Calculated properties

Crystal; Symmetry; Case; Theory; Remark; log₁₀[D(100 °C)/(m² s⁻¹)]; log₁₀[D(400 °C)/(m² s⁻¹)]; log₁₀[D(800 °C)/(m² s⁻¹)]; Effective activation energy of diffusivity, −kB d(ln D)/d(1/T), at 400 °C [eV]; log10 D0 (D0 in m²/s, T = 400 °C)
Ti5Si3; No. 193; nitrogen hopping between interstitial positions, slowest axis, ∥ (001) plane; RPBE + harmonic transition-state theory on rescaled r2SCAN geometries and vibrations; not checked against measurements; -60.8; -36.1; -24.7; 4.10; -5.4
Ru; No. 194; argon hopping between interstitial positions, along [001], the slowest diffusion direction; RPBE + harmonic transition-state theory on rescaled r2SCAN geometries and vibrations; "not checked against measurements; the small cell strains the interstitial, raising its energy; the small cell strains the saddle, raising its energy; most of the impurity would be trapped at vacancies, so a measured diffusivity would be lower"; -18.8; -13.2; -10.7; 0.92; -6.3